With r2SCAN, for one domain at 0 K, we obtain for KCaCdAlS4 [Pc] a magnitude of d33 along [001] of 61.2 pC/N.
With r2SCAN, for one domain at 0 K, we obtain for NaCuSiS3 [Cc] a magnitude of d33 along [001] of 6.6 pC/N.
Calculations on CdZnO2 [Pmn21] with r2SCAN, for one domain at 0 K yield a magnitude of d33 along [001] of 54.3 pC/N.
With r2SCAN, for one domain at 0 K, we obtain for AlO(OH) [Cmc21] a magnitude of d33 along [001] of 0.2 pC/N.
Calculations on LaAlN2 [P3121] with r2SCAN, for one domain at 0 K yield a magnitude of d33 along [001] of 0.0 pC/N.
With PBEsol, for one domain at 0 K, we obtain for LiHoMgWN4 [Pc] a magnitude of d33 along [001] of 46.2 pC/N.
Calculations on KGaO2 (potassium metagallate) [Pna21] with r2SCAN, for one domain at 0 K yield a magnitude of d33 along [001] of 9.3 pC/N.
Calculations on Ca2GaAlO5 [Ima2] with r2SCAN, for one domain at 0 K yield a magnitude of d33 along [001] of 4.8 pC/N.
Calculations on Ba2MoO5 [P4mm] with r2SCAN, for one domain at 0 K yield a magnitude of d33 along [001] of 22.6 pC/N.
With r2SCAN, for one domain at 0 K, we obtain for Mg2SnGeN4 [Pmn21] a magnitude of d33 along [001] of 7.0 pC/N.
With r2SCAN, for one domain at 0 K, we obtain for wurtzite LiF [P63mc] a magnitude of d33 along [001] of 31.1 pC/N.
With r2SCAN, for one domain at 0 K, we obtain for MgSiN2 (magnesium silicon nitride) [P41212] a magnitude of d33 along [001] of 0.0 pC/N.
Calculations on AlN (aluminium nitride) [Pmn21] with r2SCAN, for one domain at 0 K yield a magnitude of d33 along [001] of 2.5 pC/N.
With r2SCAN, for one domain at 0 K, we obtain for BiInO3 (bismuth indate) [R3c] a magnitude of d33 along [001] of 11.9 pC/N.
With r2SCAN, for one domain at 0 K, we obtain for cation-ordered orthorhombic zinc titanium nitride a magnitude of d33 along [001] of 7.0 pC/N.
Calculations on wurtzite LaN [P63mc] with r2SCAN, for one domain at 0 K yield a magnitude of d33 along [001] of 82.7 pC/N.
Calculations on BaSO3 (barium sulphite) [R3m] with r2SCAN, for one domain at 0 K yield a magnitude of d33 along [001] of 35.3 pC/N.
Calculations on YFeO3 (YFO) [R3c] with r2SCAN+U, for one domain at 0 K yield a magnitude of d33 along [001] of 21.7 pC/N.
Calculations on Zn2SiO4 [I-42m] with r2SCAN, for one domain at 0 K yield a magnitude of d33 along [001] of 0.0 pC/N.
Calculations on Mg3CdTe4 [P-4m2] with r2SCAN+rVV10, for one domain at 0 K yield a magnitude of d33 along [001] of 0.0 pC/N.
With r2SCAN, for one domain at 0 K, we obtain for ferroelectric lithium metaniobate [R3c] a magnitude of d33 along [001] of 7.3 pC/N.
With r2SCAN+rVV10, for one domain at 0 K, we obtain for NaSnN [P63mc] a magnitude of d33 along [001] of 3.0 pC/N.
With r2SCAN, for one domain at 0 K, we obtain for LiErMgWN4 [Pc] a magnitude of d33 along [001] of 94.5 pC/N.
With r2SCAN, for one domain at 0 K, we obtain for HBO2 (metaboric acid) [P21] a magnitude of d33 along [001] of 0.0 pC/N.